Simulation summary

- amorphous InGaZnO₄ cooled from the melt at 270 K/ps, O atom (bonded to 2 In and 1 Ga; 3.10 Å from the defect) at an O vacancy (charge 0; the missing O was bonded to 1 In, 1 Ga and 1 Zn; nearest metals Zn at 1.3 Å, Ga at 2.0 Å, In at 2.4 Å, Ga at 3.2 Å and Ga at 3.5 Å): HSE06 on r²SCAN geometries (remark: such values missed their lab check; a learned potential made the glass) C_Q(¹⁷O) 4.81 MHz
- amorphous In-Ga-Zn-O (In:Ga:Zn = 3:1:2), O atom (bonded to 1 In, 1 Ga and 2 Zn; 3.15 Å from the defect) at an O vacancy holding one H (charge -1; as H on metal; the missing O was bonded to 1 In, 1 Ga and 2 Zn; nearest metals Zn at 1.9 Å, Ga at 1.9 Å, Zn at 2.4 Å, In at 3.2 Å and Ga at 3.4 Å): r²SCAN (remark: not checked against measurements; a learned potential made the glass; it may ionize in a larger cell; metals trap two of the electrons, and in HSE06 such forms are almost never as stable as charge +1; without the cell's charged background, about 0.2 eV higher per unit of positive charge; with the core hole its sign may differ) initial-state chemical shift of the O 1s binding energy from its mean in the defect-free film 0.53 eV, O 1s binding energy shift without final-state effects, relative to the same atom in the absence of the defect 0.07 eV
- an extra Cu atom in amorphous CaMgSi2O6, charge +2, Fermi level at mid-gap, mean over cells' lowest sites: r²SCAN (remark: not checked against measurements; a learned potential made the glass) E_sol (ref. bulk Cu) 2.33 eV, E_sol vs. isolated Cu atom -1.57 eV
- amorphous In-Ga-Zn-O (In:Ga:Zn = 1:2:1), O atom (bonded to 2 Ga and 2 Zn at 1.81 to 2.32 Å), defect-free quenched configuration #2: r²SCAN (remark: such values missed their lab check; a learned potential made the glass) C_Q(¹⁷O) 4.01 MHz, η (EFG) 0.71
- alpha-quartz O₂Si, substitutional vanadium impurity at the Si site, charge 0, spin 1/2, about C2 symmetry, nucleus: O with 1 Si at 1.61 Å and 1 V at 1.77 Å, 1.77 Å from the atom with the most spin, mean of 2 alike: r²SCAN on HSE06 geometries (remark: in a test radical the isotropic part was over 25% off the all-electron value) ¹⁷O isotropic hyperfine coupling constant 1.94 MHz, uniaxial hyperfine constant b of the oxygen-17 nucleus (A∥ = a + 2b) -6.28 MHz
- hydroxylated m-HfO₂(-111) with terminal and bridging OH coverages of 2.3 and 2.3 nm⁻², surface O atom (bonded to Hf, and to Hf of the adsorbate; level with the adsorbate-free surface's top heavy atom) beside the adsorbed product of the step O-H* + O-HfBr3* → (O)2HfBr2* + HBr (earlier: HfBr4 binds at O-H and loses Br as HBr), at a coverage of 0.76/nm²: r²SCAN+rVV10 (remark: the product may have lower forms) bond distance R(O–Hf) 2.02 Å, r(O_surf–Hf_ads) 1.88 Å
- Mo₂N (I4₁/amd), aluminum atoms randomly occupying molybdenum lattice sites, 3.1 defects per 100 lattice sites, i.e. 5% of the Mo sublattice: GGA-PBEsol (remark: the perfect host distorts too; even the perfect host changes shape in PBEsol, so it may not keep this structure) density of states at the Fermi level 0.57 states/(eV atom)
- Co adatom on Si-terminated fluorite CoSi2(311), bulk-terminated, minimum-surface-energy termination: GGA-PBEsol (remark: the same calculation in r2SCAN missed its lab check on pure metals' adatoms; its lowest form is Si vacancy plus Si adatom plus Co adatom; a lower path may exist; this ideal face wouldn't be stable in equilibrium) energy barrier to migration at right angles to [0-11] 2.59 eV, Q⊥ (E_f + Em) for diffusion perpendicular to [0-11], stoichiometric crystal at 300 °C 3.17 eV, energy of the saddle point for diffusion perpendicular to [0-11] with respect to the unreconstructed defect 2.58 eV
- clean Ru(0001), Al atom (bonded to 3 N, and to 3 Ru of the surface) of intact adsorbed Al(NMe2)3, at a coverage of 0.99/nm²: PBEsol ΔSCF on r²SCAN+rVV10 geometries (remark: not checked against measurements) core-level Al 2p3/2 binding-energy shift (relative to Al bonded to 3 N in gaseous Al(NMe2)3, after adding the adsorbate-free surface's work function) -0.15 eV
- gaseous CH2SiH3, name: silylmethyl radical: ωB97M-V//ωB97X-D3(BJ) (remark: not checked against measurements) first vertical ionization energy 9.30 eV, IE_ad (rearranged cation structure) 6.86 eV, EA_vert 0.72 eV, VDE of the anion 1.31 eV
- gas-phase dissociative ionization e⁻ + Ru(allyl)(CO) → Ru(allyl) + CO⁺ + 2 e⁻: CCSD(T)//ωB97X-D3(BJ) (remark: not checked against measurements; some of this molecule's thresholds have a large triples correction) thermochemical onset at 0 K 16.11 eV
- hexagonal InN, N vacancy, charge state +3, free-carrier scattering neglected, defect concentration 1 × 10²⁰ cm⁻³, T = 300 K, RTA: r²SCAN + T-matrix and Boltzmann transport (remark: this method missed its lab check on dopants that give free carriers; the defect's scattering is probably a little low; a lower structure may have been missed; this charge state may not be the stable one) frequency at which the cumulative κL reaches 50% of its total 1.5 THz, phonon mean free path Λ corresponding to a normalized cumulative thermal conductivity of 50% 170 nm
- reaction H2* → 2 H* on Mo(110) precovered with 2.3 PhEt per nm², 1.75 nm² cell, PhEt: ethylbenzene: harmonic transition-state theory on optB88-vdW//rev-vdW-DF2 (remark: the same calculation in rev-vdW-DF2 missed its lab check on clean surfaces' barriers; it may split as it lands) lg(k_fwd/s⁻¹) at 200 °C 12.5, lg(k_fwd/s⁻¹) at 300 °C 12.6, lg(k_fwd/s⁻¹) at 400 °C 12.7
- product complex of the gas-phase protolysis Hf(N(CH3)2)4 + HCl → Hf(N(CH3)2)3Cl + HN(CH3)2, total electron spin 0: PW6B95-D3(BJ)//ωB97X-D3(BJ) (remark: not checked against measurements) ΔH(298 K) relative to separated reactants -182.4 kJ mol⁻¹
- alpha-quartz GeO₂, Ruᵢ center, optimal growth conditions for doping, Ru at 0 eV on a chemical-potential scale where the pure element is 0: r²SCAN with HSE06 band edges (remark: a lower state may be missing; an unsure finite-size correction; not checked against measurements) formation energy at the VBM for charge state +5 -5.09 eV, formation energy at the VBM for charge state +4 -4.92 eV, formation energy at the VBM for charge state +3 -4.61 eV, formation energy at the VBM for charge state +2 -2.31 eV, formation energy (EF = Eg/2) 3.17 eV
- MoSi₂ (I4/mmm), vacancy-assisted Au migration, replacing molybdenum, with a molybdenum-site vacancy as its partner: r²SCAN Bader charge on Au in the most stable configuration -0.87 e, local magnetic moment on Au in the most stable configuration 0.0 μ_B, ground-state relaxation volume 2.7 Å³, shortest Au–Si interatomic distance in the most stable configuration 2.66 Å, shortest Au–Mo interatomic distance in the most stable configuration 3.21 Å
- Si(100)-(2×1), with one H on each dimer atom, band of the skeletal bend at N bonded to two C and Si (mixed with the motion of the slab's own bonds; one mode per cell) at the reacting site after the step Si-H* + Hf(NEtMe)4 → Si-NEtMe* + HfH(NEtMe)3, 1.2 nm² cell: rev-vdW-DF2 (remark: not checked against measurements; the product may have lower forms; less sure, as it couples to atoms that were held) IIR per cell (E ⊥ surface) 0.4 km/mol
- Y + S dissociation channel of the isolated YS molecule: r²SCAN-D4//ωB97X-D3(BJ) (remark: not checked against measurements; an atom's spin-orbit lowering may be too small) bond cleavage energy at 0 K 5.57 eV
- adsorbate-free Si(001)-(2×1), reaction Si2H6(g) → Si2H5* + H* (dissociative adsorption; Si2H5 goes to the Si atom and H to the As atom) at the two atoms of one dimer (bare Si and bare As), slab model with a 2.36 nm² lateral cell: RPBE//r²SCAN+rVV10 (remark: not checked against measurements; its electronic state is in doubt) energy of reaction, from isolated reactants to product -0.39 eV
- gas-phase dissociative electron attachment e⁻ + nPrCHO → nPr + HCO⁻, parent molecule: butanal: PBE0-D3(BJ)//ωB97X-D3(BJ) (remark: not checked against measurements) thermochemical onset at 0 K 3.25 eV
- gaseous Fe(allyl)⁻, quintet, anion of: (allyl)iron: ωB97M-V//ωB97X-D3(BJ) (remark: the triplet is spin-contaminated, so the true gap may differ much) ΔE(quintet → triplet) excluding zero-point energy 0.30 eV
- SiI₃CH₂CHCH₂* ⟶ SiI₂CH₂CHCH₂* + I* at the Si-terminated (011) facet of IrSi (lattice constants b < a < c): harmonic transition-state theory on r²SCAN+rVV10//rev-vdW-DF2 (remark: the same calculation in rev-vdW-DF2 missed its lab check on barriers) lg(k_fwd/s⁻¹) at 200 °C 5.0, lg(k_fwd/s⁻¹) at 300 °C 6.4, lg(k_fwd/s⁻¹) at 400 °C 7.4, log10 of the reverse reaction rate per site in s⁻¹ at unit coverages and 300 °C -11.0, log10 of the probability of reaction per surface impingement from the gas at 300 °C 0.0
- Li₃Pb (Fm-3m), crystal structure from r2SCAN: PBEsol + Boltzmann transport with a constant relaxation time (remark: the same calculation in r2SCAN missed its lab check on Hall coefficients for a constant mean free path) weak-field ordinary Hall coefficient at 295 K 2.31 ×10⁻¹⁰ m³/C
- a Si dangling bond (backed by three Si) near the interface of SiO2 on Si0.75Ge0.25(001) strained to Si, 0.8 Å into the Si0.75Ge0.25 from interface 2, total charge 0, reaction: Si• + HF → Si-F + H: RPBE (remark: one path at one site in one model; the released atom ends up bonded, not free; the products have a lower arrangement; not checked against measurements) reverse barrier 1.17 eV, reaction energy, ΔE -0.26 eV